Simulation summary

Within SevenNet-0+D3(BJ) (machine-learned potential), Cl at the Se position in beta-indium(II) selenide in P6$_{3}$/mmc (1 out of 16) is found to have an energy of substitution of -0.59 eV.

fluorite-type platinum dialuminide (110) in Fm$\bar{3}$m (8.4 Å slab) was studied in PBE, where its E$_{surf}$ equals 1.30 J/m2.